{"formula": "famatinite-type Cu3AsSe4", "xc": "GGA-PBE", "cell volume per atom [Å³/atom]": 22.2}
{"formula": "ZnCaF4", "sg": "P4/mmm, no. 123", "xc": "GGA-PBE", "formation energy per atom [eV per atom]": -3.01}
{"formula": "CuAu-ordered Al0.5In0.5As", "sg": "P-4m2, no. 115", "case": "+2.4% equibiaxial strain in (001), other strain components zero", "xc": "HSE06@PBE", "theoretical VBM–CBM gap [eV]": 1.09}
{"formula": "Cd4Be3SeTe6", "sg": "Cm, no. 8", "xc": "PET-MAD-S 1.6 (machine-learned potential)", "cell volume per atom [Å³/atom]": 28.3}
{"formula": "tristrontium tungstate", "sg": "R-3, no. 148", "case": "keeping the Ca3WO6 lattice", "xc": "HSE03", "theoretical VBM–CBM gap [eV]": 4.55}
{"formula": "TiTaO4", "sg": "Pmmm, no. 47", "xc": "SCAN", "electronic DOS in a window of about ±0.4 eV centered on the Fermi energy [states/eV per atom]": 0.426, "electron spin polarization in an energy window around E_F [%]": 43.55, "maximum local spin moment [μ_B]": 0.533}
{"formula": "NbKSe2", "sg": "P63/mmc, no. 194", "case": "(0001) biaxial strain, ε = -1%", "xc": "r2SCAN meta-GGA", "theoretical VBM–CBM gap [eV]": 0.87}
{"formula": "NbNa3O8", "sg": "I-42m, no. 121", "case": "+2% equibiaxial strain in (001), other strain components zero", "xc": "HSE06@PBE", "theoretical VBM–CBM gap [eV]": 5.09}
{"formula": "ordered In0.75Ga0.25Se0.75S0.25", "sg": "P3m1, no. 156", "case": "(0001) biaxial strain, ε = -1%", "xc": "DFT-LDA", "theoretical minimum direct energy gap [eV]": 0.525}
{"formula": "NbTaO5", "sg": "Cmcm, no. 63", "xc": "GGA-PBE", "maximum first-shell bond length around tantalum [Å]": 1.945}
{"formula": "WSSe", "sg": "P3m1", "xc": "PBE+D3(BJ)", "cell volume per atom [Å³/atom]": 18.7}
{"formula": "Ruddlesden-Popper Sr2ZrO4", "sg": "I4/mmm", "case": "at 4 GPa", "xc": "GGA-PBE", "G_VRH [GPa]": 71.33, "Young's modulus E in the Hill approximation [GPa]": 182.1, "single-crystal elastic constant C11 [GPa]": 271.2, "single-crystal elastic constant C12 [GPa]": 54.08, "single-crystal elastic constant C13 [GPa]": 80.50}
{"formula": "IrV2HfO8", "sg": "C2/m, no. 12", "xc": "DFT-LDA", "net spin moment [μB/atom]": 0.00}
{"formula": "Zr3Ti2NiSb3", "sg": "P63/mcm", "xc": "GGA-PBE", "net spin moment [μB/atom]": 0.00}
{"formula": "VPBr", "case": "2D form", "xc": "HSE06 hybrid DFT", "remark": "doubtful: the run may have ended in a false, metastable or unconverged electronic or spin state", "net spin moment [μB/atom]": 0.33}
{"formula": "K3TeF", "sg": "Pm-3m", "case": "+1.2% biaxial strain in the (001) plane", "xc": "HSE06@PBE", "theoretical minimum direct energy gap [eV]": 3.254}
{"formula": "fluorite-type chromium(II) hydride", "xc": "GGA-PBE", "remark": "not the ground state", "electronic DOS in a window of about ±0.2 eV centered on the Fermi energy [states/eV per atom]": 0.560, "⟨v_F⟩ [10⁵ m/s]": 3.304, "electron spin polarization in an energy window around E_F [%]": 24.85, "G_VRH [GPa]": 97.48, "Young's modulus E in the Hill approximation [GPa]": 242.7, "single-crystal elastic constant C11 [GPa]": 293.0}
{"formula": "Al5In2BN8", "sg": "P3m1, no. 156", "xc": "GGA-PBE", "CBM effective mass [m0]": 0.29}
{"formula": "HfCuPbO4", "sg": "I4mm, no. 107", "xc": "GGA-PBEsol", "electronic DOS in a window of about ±0.2 eV centered on the Fermi energy [states/eV per atom]": 0.117}
{"formula": "TiC", "sg": "P3m1", "xc": "GGA-PBE", "electronic DOS in a window of about ±0.2 eV centered on the Fermi energy [states/eV per atom]": 0.558}
{"formula": "TbCuIn", "sg": "P-62m", "case": "-0.75% biaxial strain in the (0001) plane", "xc": "GGA-PBEsol", "lattice constant a [Å]": 7.298, "unit cell dimension c [Å]": 3.962, "density ρ [g cm⁻³]": 9.194, "mean NN distance [Å]": 2.806, "shortest bond length from In to its first coordination sphere [Å]": 2.705, "maximum first-shell bond length around indium [Å]": 3.295}
{"formula": "Sn2Cu3Ag3", "sg": "Pmm2, no. 25", "case": "at 5 gigapascals", "xc": "AM05", "theoretical VBM–CBM gap [eV]": 0.00}
{"formula": "Nb2PdS3Se3", "sg": "Cm, no. 8", "case": "[010] axis strained uniaxially by +0.8%", "xc": "vdW-DF2", "electronic DOS in a window of about ±0.2 eV centered on the Fermi energy [states/eV per atom]": 0.174, "strain energy E_s [meV/atom]": 0.642, "uniaxial tensile stress (negative in compression) [GPa]": 0.953}
{"formula": "Na2NiTiO4", "sg": "P2/m", "case": "+1.5% biaxial strain in the (100) plane, other dimensions held", "xc": "CHGNet 0.3.0 (machine-learned potential)", "strain energy E_s [meV/atom]": 2.974, "average in-plane stress (σ_xx + σ_yy)/2 (tensile > 0) [GPa]": 2.847}
{"formula": "beta-carborundum", "xc": "PW91", "remark": "doubtful: it includes the strain energy of another functional's geometry", "total-energy difference E − E_P63mc [meV/atom]": 0.46}
{"formula": "SiC7", "sg": "P-43m, no. 215", "case": "+2.4% equibiaxial strain in (001), other strain components zero", "xc": "GGA-PBEsol", "strain energy E_s [meV/atom]": 20.10, "average in-plane stress (σ_xx + σ_yy)/2 (tensile > 0) [GPa]": 19.29}
{"formula": "ordered Sn0.375Si0.625", "sg": "P-43m, no. 215", "case": "at 2 gigapascals", "xc": "PBE+D3(BJ)", "harmonic mean of the directional hole effective masses [m0]": 0.179}
{"formula": "ordered AcZn0.5Hg0.5", "sg": "Fm-3m, no. 225", "xc": "LAK", "remark": "doubtful: it includes the strain energy of another functional's geometry", "formation energy per atom [eV per atom]": -0.26}
{"formula": "ScYN2", "sg": "C2/m, no. 12", "case": "[100] axis strained uniaxially by +0.8%", "xc": "PW91", "remark": "doubtful: so small a gap may close between the k-points", "theoretical VBM–CBM gap [eV]": 0.09}
{"formula": "PbTiBa2O6", "sg": "Fm-3m, no. 225", "xc": "optB88-vdW", "remark": "doubtful", "harmonic mean of the directional hole effective masses [m0]": 1.273}
{"formula": "Co3Fe13", "sg": "P4/mmm, no. 123", "case": "(001) biaxial strain, ε = -1.5%", "xc": "GGA-PBE", "lattice constant a [Å]": 5.617, "unit cell dimension c [Å]": 5.796, "density ρ [g cm⁻³]": 8.197, "mean NN distance [Å]": 2.455, "shortest bond length from Fe to its first coordination sphere [Å]": 2.452, "maximum first-shell bond length around iron [Å]": 2.464}
{"formula": "SnZnS2", "sg": "P4mm, no. 99", "xc": "rev-vdW-DF2", "remark": "doubtful", "electronic DOS in a window of about ±0.2 eV centered on the Fermi energy [states/eV per atom]": 0.175}